Task: estimate the LAK on r2SCAN geometries result for an In atom (bonded to 6 O; to 5 O without the defect; 3.86 Å from the defect) at an O vacancy (charge 0; the missing O was bonded to 1 In and 3 Zn; nearest metals Zn at 1.6 Å, In at 1.6 Å, Zn at 2.3 Å, Zn at 3.0 Å and Zn at 3.1 Å) in low-density amorphous InGaZnO4 (4.75 g/cm³) (remark: such values missed their lab check, which had only other elements; a learned potential made the glass; includes a lasting rearrangement of the glass).
Answer: ¹¹⁵In C_Q 283 MHz